Calculated properties

G0W0@r2SCAN, before the exciton predicts that chalcopyrite AgAlTe2 has a calculated G0W0 band gap without excitonic effects of 2.30 eV.

G0W0@r2SCAN, before the exciton predicts that zabuyelite (Li2CO3) has a calculated G0W0 band gap without excitonic effects of 9.59 eV.

G0W0@r2SCAN, before the exciton predicts that Li6Zr2O7 (space group C2/c) has a calculated G0W0 band gap without excitonic effects of 6.58 eV.

G0W0@r2SCAN, before the exciton gives MgAl2O4 spinel (space group Fd-3m) a calculated G0W0 band gap without excitonic effects of 8.77 eV.

G0W0@r2SCAN, before the exciton predicts that spinel ZnGa2O4 (space group Fd-3m) has a calculated G0W0 band gap without excitonic effects of 4.98 eV.

G0W0@r2SCAN, before the exciton predicts that InGa3N4 (space group Cm) has a calculated G0W0 band gap without excitonic effects of 2.31 eV.

G0W0@r2SCAN, before the exciton predicts that SrBi2O4 (space group C2/m) has a calculated G0W0 band gap without excitonic effects of 4.21 eV.

G0W0@r2SCAN, before the exciton gives KMo2SbO8 (space group P-1) a calculated G0W0 band gap without excitonic effects of 4.24 eV.